DFT results

ZrCrW (P-4m2, #115) by PBEsol → mean atomic volume 16.5 Å³/atom
CdTl4P4Se (R3m), +2.4% uniaxial strain along [1-100] by BEEF-vdW → mean atomic volume 29.9 Å³/atom
WMnFeZn (F-43m) by AM05 → mean atomic volume 12.1 Å³/atom
FeSnPb (Ima2), spins ferromagnetic by HSE06 → mean atomic volume 22.0 Å³/atom
Zr3S2SeTe3 (R3) by rev-vdW-DF2 → mean atomic volume 26.8 Å³/atom
FeMnSb2O8 (Cmmm, #65) by r2SCAN → mean atomic volume 11.2 Å³/atom
SnGe5S3Te3 (Cm, #8) by PBEsol → mean atomic volume 24.0 Å³/atom
SnSi4O9 (C2), at 3 GPa by PBEsol → mean atomic volume 10.9 Å³/atom
BeMn3Te4 (P-4m2) by SevenNet-l3i5 (machine-learned potential) → mean atomic volume 29.7 Å³/atom
Ba2UNiO6 (Fm-3m, #225) by PBEsol → mean atomic volume 14.0 Å³/atom
Y2Pt3Pd3 (Pmmm, #47) by PBEsol → mean atomic volume 16.7 Å³/atom
Ti2SiWC4 (P3m1, #156) by PBEsol → mean atomic volume 12.2 Å³/atom
Cu3IrIn8 (Pm-3m) by PET-OMat-S (machine-learned potential) → mean atomic volume 21.8 Å³/atom
CdPb5S2Se4 (P1) by PBEsol → mean atomic volume 26.7 Å³/atom
Ag9Cu3Sn4 (Pm) by SevenNet-0 (machine-learned potential) → mean atomic volume 18.2 Å³/atom
Au3Ni4 (C2/m, #12), spins ferromagnetic by PBEsol → mean atomic volume 13.2 Å³/atom